Cu1 Gd1 O2 [#194], at 1.5 GPa | HSE06 hybrid DFT | frequency of the lowest Γ-point optical mode (negative values denote imaginary frequencies): 29.47 cm-1
Cd6 Hg1 Te7 [#160] | r2SCAN meta-GGA | frequency of the lowest Γ-point optical mode (negative values denote imaginary frequencies): 15.07 cm-1 | isotropic average of the lattice thermal conductivity tensor at 300 K: 2.273 W/(m K) | κ_lat ⊥ c at 300 K: 2.405 W/(m K) | lattice thermal conductivity in the c direction at 300 K: 2.010 W/(m K) | κl,avg (300 K, no isotope scattering): 2.297 W/(m K)